Computed values

Q: What does PBEsol+D3 give for CuC₂NH₂I (P1̄) (remark: doubtful)?
A: The hole effective mass mh* harmonically averaged over directions is 1.115 m_0.